silver perrhenate (I41cd)
functional: HSE
remark: doubtful: it relaxed to a cell whose proportions differ from the given one's by over 8%
stiffness matrix element C13: 28.02 GPa
stiffness matrix element C33: 64.62 GPa
stiffness matrix element C44: 6.70 GPa
Poisson's ratio (Hill): 0.384
longitudinal sound velocity v_l (polycrystalline): 2.359 km/s
transverse sound velocity v_t of the polycrystalline aggregate: 1.024 km/s

HfZrIr2Co2Pb2 (P-4m2)
functional: r²SCAN
remark: doubtful: it relaxed to a cell whose proportions differ from the given one's by over 8%
stiffness matrix element C13: 150.1 GPa
stiffness matrix element C33: 205.8 GPa
stiffness matrix element C44: 78.40 GPa
highest spin magnetic moment among all atomic sites: 1.744 μB
Poisson's ratio (Hill): 0.361
longitudinal sound velocity v_l (polycrystalline): 4.080 km/s

Nb2Ge (I4/mmm)
functional: GGA-PBEsol
stiffness matrix element C13: 116.0 GPa
stiffness matrix element C33: 363.4 GPa
stiffness matrix element C44: 80.73 GPa
Poisson's ratio (Hill): 0.290
longitudinal sound velocity v_l (polycrystalline): 5.972 km/s
transverse sound velocity v_t of the polycrystalline aggregate: 3.249 km/s

Hf2MoCd (P4/mmm), on the lattice of Hf2MoIn
functional: GGA-PBEsol
stiffness matrix element C13: 93.65 GPa
stiffness matrix element C33: 140.2 GPa
stiffness matrix element C44: 46.23 GPa
Poisson's ratio (Hill): 0.327
longitudinal sound velocity v_l (polycrystalline): 3.926 km/s
transverse sound velocity v_t of the polycrystalline aggregate: 1.989 km/s

Rb4CdAs2 (R-3m), in the unit cell of K4CdAs2
functional: r²SCAN
stiffness matrix element C13: 14.24 GPa
stiffness matrix element C33: 44.84 GPa
stiffness matrix element C44: 4.35 GPa
Poisson's ratio (Hill): 0.360
longitudinal sound velocity v_l (polycrystalline): 2.953 km/s
transverse sound velocity v_t of the polycrystalline aggregate: 1.380 km/s

YFe2Al2 (I4/mmm)
functional: GGA-PBEsol
stiffness matrix element C13: 88.72 GPa
stiffness matrix element C33: 159.7 GPa
stiffness matrix element C44: 60.61 GPa
highest spin magnetic moment among all atomic sites: 0.687 μB
Poisson's ratio (Hill): 0.323
longitudinal sound velocity v_l (polycrystalline): 5.664 km/s

Pb2CdZnO2S2 (P3m1)
functional: rVV10
stiffness matrix element C13: 47.81 GPa
stiffness matrix element C33: 93.59 GPa
stiffness matrix element C44: 21.73 GPa
Poisson's ratio (Hill): 0.341

Y2PdMn3Ga4 (P-4m2)
functional: GGA-PBEsol
stiffness matrix element C13: 88.69 GPa
stiffness matrix element C33: 141.3 GPa
stiffness matrix element C44: 46.42 GPa
highest spin magnetic moment among all atomic sites: 3.247 μB
Poisson's ratio (Hill): 0.347
longitudinal sound velocity v_l (polycrystalline): 4.492 km/s

Y2Co5Sb2 (P4/mmm)
functional: GGA-PBEsol
stiffness matrix element C13: 101.0 GPa
stiffness matrix element C33: 181.8 GPa
stiffness matrix element C44: 33.04 GPa
highest spin magnetic moment among all atomic sites: 1.383 μB
magnetocrystalline anisotropy energy E_MCA (positive favors an easy axis): -0.007 meV/atom
magnetocrystalline anisotropy energy density (positive for an easy axis): -0.070 MJ/m³

1T-tantalum diselenide
functional: DFT-LDA
stiffness matrix element C13: 22.54 GPa
stiffness matrix element C33: 75.01 GPa
stiffness matrix element C44: 24.55 GPa
Poisson's ratio (Hill): 0.224

Ba2AgAl (R3m)
functional: r²SCAN
stiffness matrix element C13: 6.77 GPa
stiffness matrix element C33: 13.18 GPa
stiffness matrix element C44: 2.44 GPa
Poisson's ratio (Hill): 0.317
longitudinal sound velocity v_l (polycrystalline): 2.269 km/s
transverse sound velocity v_t of the polycrystalline aggregate: 1.175 km/s

VRh2 (I4/mmm), in the unit cell of CrRh2
functional: r²SCAN
stiffness matrix element C13: 252.4 GPa
stiffness matrix element C33: 435.3 GPa
stiffness matrix element C44: 150.9 GPa
Poisson's ratio (Hill): 0.339
longitudinal sound velocity v_l (polycrystalline): 6.455 km/s
transverse sound velocity v_t of the polycrystalline aggregate: 3.190 km/s

Mn3Pt5 (P4/mmm)
functional: r²SCAN
remark: not the ground state
stiffness matrix element C13: 163.0 GPa
stiffness matrix element C33: 249.3 GPa
stiffness matrix element C44: 90.82 GPa
highest spin magnetic moment among all atomic sites: 4.130 μB
Poisson's ratio (Hill): 0.334
longitudinal sound velocity v_l (polycrystalline): 4.302 km/s

BaSn3O4 (P-62c)
functional: r²SCAN
stiffness matrix element C13: 20.41 GPa
stiffness matrix element C33: 136.8 GPa
stiffness matrix element C44: 34.22 GPa
Poisson's ratio (Hill): 0.263
longitudinal sound velocity v_l (polycrystalline): 3.481 km/s
transverse sound velocity v_t of the polycrystalline aggregate: 1.975 km/s

W2RuCo (P4/mmm)
functional: GGA-PBEsol
stiffness matrix element C13: 236.9 GPa
stiffness matrix element C33: 474.9 GPa
stiffness matrix element C44: 178.3 GPa
Poisson's ratio (Hill): 0.311

MnCo2Ni (P4/mmm)
functional: DFT-LDA
remark: not the ground state; doubtful
stiffness matrix element C13: 232.0 GPa
stiffness matrix element C33: 450.5 GPa
stiffness matrix element C44: 209.2 GPa
Poisson's ratio (Hill): 0.274
longitudinal sound velocity v_l (polycrystalline): 7.279 km/s
transverse sound velocity v_t of the polycrystalline aggregate: 4.063 km/s

Sb2S2Se (R3m)
functional: r²SCAN+D3(BJ)
stiffness matrix element C13: 19.02 GPa
stiffness matrix element C33: 39.10 GPa
stiffness matrix element C44: 18.21 GPa
Poisson's ratio (Hill): 0.244

Al2AsSb (R3m)
functional: DFT-LDA
stiffness matrix element C13: 32.84 GPa
stiffness matrix element C33: 127.8 GPa
stiffness matrix element C44: 31.96 GPa
Poisson's ratio (Hill): 0.260
estimated Vickers hardness (empirical correlation): 5.488 GPa
longitudinal sound velocity v_l (polycrystalline): 5.215 km/s

Mn5In2Al (I4/mmm)
functional: GGA-PBEsol
stiffness matrix element C13: 109.0 GPa
stiffness matrix element C33: 183.7 GPa
stiffness matrix element C44: 96.57 GPa
highest spin magnetic moment among all atomic sites: 2.307 μB
Poisson's ratio (Hill): 0.292
longitudinal sound velocity v_l (polycrystalline): 5.406 km/s

PbGeTeO6 (P312)
functional: r²SCAN
stiffness matrix element C13: 65.34 GPa
stiffness matrix element C33: 129.4 GPa
stiffness matrix element C44: 43.84 GPa
Poisson's ratio (Hill): 0.302
longitudinal sound velocity v_l (polycrystalline): 5.279 km/s
transverse sound velocity v_t of the polycrystalline aggregate: 2.814 km/s

Zr2CdAl (P4/mmm), in the unit cell of Zr2ZnAl
functional: GGA-PBEsol
stiffness matrix element C13: 127.5 GPa
stiffness matrix element C33: 198.8 GPa
stiffness matrix element C44: 110.6 GPa
Poisson's ratio (Hill): 0.338

Ni5Au (P4/mmm)
functional: GGA-PBEsol
stiffness matrix element C13: 185.3 GPa
stiffness matrix element C33: 243.8 GPa
stiffness matrix element C44: 114.7 GPa
highest spin magnetic moment among all atomic sites: 0.657 μB
Poisson's ratio (Hill): 0.335
longitudinal sound velocity v_l (polycrystalline): 5.217 km/s

KIrSe2 (P-3m1)
functional: GAM
stiffness matrix element C13: 25.60 GPa
stiffness matrix element C33: 74.73 GPa
stiffness matrix element C44: 23.29 GPa
Poisson's ratio (Hill): 0.253
longitudinal sound velocity v_l (polycrystalline): 3.728 km/s
transverse sound velocity v_t of the polycrystalline aggregate: 2.144 km/s

Cs2Rb2Mg4Sb3As (I4mm)
functional: r²SCAN
stiffness matrix element C13: 11.76 GPa
stiffness matrix element C33: 25.70 GPa
stiffness matrix element C44: 7.60 GPa
Poisson's ratio (Hill): 0.243
longitudinal sound velocity v_l (polycrystalline): 3.080 km/s
transverse sound velocity v_t of the polycrystalline aggregate: 1.796 km/s